DFT results

Within r2SCAN with spin-orbit coupling, by independent particles and with the shift to HSE06's gap, at long wavelengths, CaAc2HfS6 (space group P2_1/c, monoclinic) (gap: HSE06, wavelength: 589, thickness: 500) is found to have a long-wave refractive index by independent particles with spin-orbit coupling of 2.43 and a long-wave birefringence by independent particles with spin-orbit coupling of 0.042.

Within r2SCAN with spin-orbit coupling, by independent particles and with the shift to HSE06's gap, at long wavelengths, Mg2WTe2Cl4 (space group P3m1) (gap: HSE06, wavelength: 589, thickness: 500) is found to have a long-wave refractive index by independent particles with spin-orbit coupling of 2.65 and a long-wave birefringence by independent particles with spin-orbit coupling of 0.578.

Within r2SCAN with spin-orbit coupling, by independent particles and with the shift to r2SCAN+rVV10's gap, at long wavelengths, K3Cu3P2 (space group Cmcm) (gap: own, wavelength: 589, thickness: 500) is found to have a long-wave refractive index by independent particles with spin-orbit coupling of 2.76 and a long-wave birefringence by independent particles with spin-orbit coupling of 0.110.

CsYCdSe3 (space group Cmcm, orthorhombic) (gap: HSE06, wavelength: 589, thickness: 500) was studied in r2SCAN with spin-orbit coupling, by independent particles and with the shift to HSE06's gap, at long wavelengths, where its long-wave refractive index by independent particles with spin-orbit coupling equals 2.28 and its long-wave birefringence by independent particles with spin-orbit coupling equals 0.127.

GaAl2AsSe3 (space group Cm, monoclinic) (gap: HSE06, wavelength: 589, thickness: 500) was studied in r2SCAN with spin-orbit coupling, by independent particles and with the shift to HSE06's gap, at long wavelengths, where its long-wave refractive index by independent particles with spin-orbit coupling equals 2.57 and its long-wave birefringence by independent particles with spin-orbit coupling equals 0.025.